Simulation summary

Crystal	Space group	Theory	Result
monoclinic Cr2TiTe4	Cm	r²SCAN	Ti spin moment magnitude (with SOC) 0.93 μB; Te spin moment magnitude (with SOC) 0.15 μB; total spin moment M_spin with spin–orbit coupling (SOC) 8.04 μB per formula unit
tetragonal Sr2Ni4AlGe3	P-4m2	r²SCAN	C11 158 GPa; C12 48.8 GPa; C13 75.1 GPa; C33 119 GPa; C44 56.2 GPa; C66 30.0 GPa